With r2SCAN, we obtain for the recoil ejection of F from the surface of surface obtained by adding 4.8 F atoms per nm² to bare Mo(110) (topmost F, bonded to 3 Mo atoms of the slab, initial velocity along the outward normal, 0.84 nm² supercell, T = 0 K) a mean length of its F-Mo bonds to the surface (before the kick) of 2.26 Å, a Bader charge of the kicked F (before the kick) of -0.72 e and a mean Bader charge of the Mo bonded to it (before the kick) of 0.22 e.